DFT results

TlMgBO3 (space group P213) / r2SCAN / net spin moment: 0.00 μ_B/atom